compound	symmetry	theory	conduction-band effective mass [m_0]
C6 Hf1 Si4 Zr1	Cm, No. 8	GGA-PBEsol	0.31
Bi3 Sb1 Se6	P2$_{1}$/m, No. 11	GGA-PBEsol	0.17
Cu1 Se1 Sr1 Te2 Y1	Cmcm, No. 63	MVS	0.49
Ba1 O6 Pb1 Zr2	R3, No. 146	LDA	1.28